a-InGaZnO4 at a low density of 5.53 g/cm³, Ga atom (bonded to 4 O; 3.51 Å from the defect) at interstitial H (charge -1; as H on metal; nearest metals Zn at 1.6 Å, Ga at 2.0 Å, Zn at 3.0 Å, Zn at 3.1 Å and In at 3.2 Å) / LAK on r²SCAN geometries (remark: such values missed their lab check; a learned potential made the glass; usually not the lowest form at this charge) / C_Q(⁷¹Ga) -15.7 MHz